Calculations on tetragonal PbPd₂O₄ (#88) with GGA-PBEsol yield a volume per atom of 12 Å^3/atom.
With r²SCAN, we obtain for tetragonal ZrAg₂ (#139) a volume per atom of 19 Å^3/atom.